## Cu<sub>7</sub>Au [#225]
r²SCAN results
K<sub>0</sub>: 161 GPa

## Sb<sub>2</sub>Al<sub>3</sub>PAs<sub>4</sub> [#44]
PET-OMat-S (machine-learned potential) results
E<sub>form</sub>: -0.05 eV/atom

## Ba5YC6 [C2/m], at 3 GPa
GGA-PBEsol results
atomic volume: 21.0 Å3/atom

## SnSi3C2Ge2 [Cm], at 6 GPa
r²SCAN results
lattice constant a: 11.12 Å
lattice constant b: 3.120 Å
c: 7.102 Å
ρ<sub>calc</sub>: 5.072 g/cm3
mean nearest-neighbor separation: 2.047 Å
shortest Ge–X distance (X in the first shell): 2.313 Å

## Cr<sub>3</sub>Ba<sub>6</sub>O<sub>14</sub> [#143], lattice fixed to that of Ba<sub>6</sub>Mo<sub>3</sub>O<sub>14</sub>
r²SCAN results
calculated E<sub>gap</sub>: 0.00 eV

## CS<sub>14</sub> [#166], under an applied pressure of 1.5 GPa
HSE06+D3(BJ) results
remark: without LO-TO splitting
highest phonon wavenumber at q = 0 (without LO–TO splitting): 1562 1/cm

## rhombohedral double perovskite TaBiBa<sub>2</sub>O<sub>6</sub>, ε_[11-20] = -1.6%, uniaxial
r²SCAN results
remark: doubtful: the cells may differ in a second way, such as a distortion that only some of them made, so their differences needn't come from the stated change
electron effective mass m*: 0.48 m₀

## PtTi<sub>2</sub>Se<sub>6</sub> [#12], under an applied pressure of 4.5 GPa
r2SCAN-L results
near-Fermi-level density of states (DOS, window half-width ≈ 0.2 eV): 0.147 states/eV per atom